Simulation summary

K2BeSi4O10 (space group P21/c)
functional: r2SCAN
remark: with a line 82% as strong at 926 cm⁻¹
frequency of the strongest IR mode between 770 and 1250 cm⁻¹: 972 cm⁻¹

Si5O(PO4)6 (space group R-3)
functional: r2SCAN
remark: with a line 93% as strong at 1159 cm⁻¹
frequency of the strongest IR mode between 770 and 1250 cm⁻¹: 1098 cm⁻¹

ThGeP2N6 (space group P1), window: 770 1250
functional: r2SCAN
frequency of the strongest IR mode between 770 and 1250 cm⁻¹: 925 cm⁻¹
integrated intensity of the strongest infrared band in the 770–1250 cm⁻¹ region: 1597 km/mol per formula unit
volume-normalised total infrared band strength in the range 770–1250 cm⁻¹: 56.13 km/mol per Å³
IR intensity ratio I_max(770–1250 cm⁻¹)/I_total(full spectrum): 13 %
highest Γ-point phonon frequency without LO–TO splitting: 1030 cm⁻¹

Li2Si3B2O10 (space group Fdd2)
functional: r2SCAN
frequency of the strongest IR mode between 770 and 1250 cm⁻¹: 950 cm⁻¹
IR intensity ratio I_max(770–1250 cm⁻¹)/I_total(full spectrum): 23 %
integrated intensity of the strongest infrared band in the 770–1250 cm⁻¹ region: 3193 km/mol per formula unit
volume-normalised total infrared band strength in the range 770–1250 cm⁻¹: 62.13 km/mol per Å³

Li2B4O7 (space group I41cd)
functional: r2SCAN
frequency of the strongest IR mode between 770 and 1250 cm⁻¹: 977 cm⁻¹
IR intensity ratio I_max(770–1250 cm⁻¹)/I_total(full spectrum): 14 %
integrated intensity of the strongest infrared band in the 770–1250 cm⁻¹ region: 1523 km/mol per formula unit
volume-normalised total infrared band strength in the range 770–1250 cm⁻¹: 44.75 km/mol per Å³

anhydrite II (CaSO4)
functional: r2SCAN
frequency of the strongest IR mode between 770 and 1250 cm⁻¹: 1089 cm⁻¹
integrated intensity of the strongest infrared band in the 770–1250 cm⁻¹ region: 934 km/mol per formula unit
volume-normalised total infrared band strength in the range 770–1250 cm⁻¹: 33.05 km/mol per Å³

Te2SO7 (space group Pmn21)
functional: r²SCAN+rVV10
remark: with a line 90% as strong at 1176 cm⁻¹
frequency of the strongest IR mode between 770 and 1250 cm⁻¹: 1044 cm⁻¹